rhombohedral Br6Rb2ScTl [R-3, #148]
functional: HSE06 hybrid DFT
calculated Eg (direct): 4.01 eV
calculated electronic band gap Eg with SOC included: 3.83 eV
calculated direct gap Eg,dir with spin-orbit coupling included: 3.87 eV

tetragonal Ag2BeS4Sn [I-42m, #121]
functional: HSE06 hybrid DFT
calculated Eg (direct): 1.45 eV
calculated electronic band gap Eg with SOC included: 1.45 eV
calculated direct gap Eg,dir with spin-orbit coupling included: 1.45 eV

wadeite-type K2O9Si3Sn
functional: r2SCAN meta-GGA
calculated Eg (direct): 5.13 eV
calculated electronic band gap Eg with SOC included: 4.86 eV

tetragonal AgKO [I4/mmm, #139]
functional: HSE06 hybrid DFT
calculated Eg (direct): 2.94 eV
calculated electronic band gap Eg with SOC included: 2.94 eV

NaMnICl2 [P21/m]
functional: HSE06 hybrid DFT
calculated Eg (direct): 4.40 eV
calculated electronic band gap Eg with SOC included: 4.24 eV

monoclinic C6H6BrCuNO4 [P2_1/c, #14]
functional: HSE06 hybrid DFT
calculated Eg (direct): 3.48 eV

triclinic C11H12CoN2O4 [P-1, #2]
functional: r²SCAN+rVV10
calculated Eg (direct): 2.05 eV

orthorhombic CuMgO4Rh [Imma, #74]
functional: HSE06 hybrid DFT
calculated Eg (direct): 0.22 eV

Tm2Te5O13 [P-1]
functional: HSE06 hybrid DFT
remark: 4f levels left out
calculated Eg (direct): 4.29 eV
calculated electronic band gap Eg with SOC included: 4.13 eV
calculated direct gap Eg,dir with spin-orbit coupling included: 4.25 eV

magnesite (CMgO3) [R-3c, #167]
functional: GW (G₀W₀@r²SCAN)
calculated Eg (direct): 9.59 eV
spectral weight of the quasiparticle peak at the VBM: 0.81
Z factor at the conduction band edge: 0.85

orthorhombic F5OOs [Pnma, #62]
functional: HSE06 hybrid DFT
calculated Eg (direct): 2.81 eV

monoclinic O7P4 [P2_1/c, #14]
functional: HSE06 hybrid DFT
calculated Eg (direct): 5.28 eV
calculated electronic band gap Eg with SOC included: 5.15 eV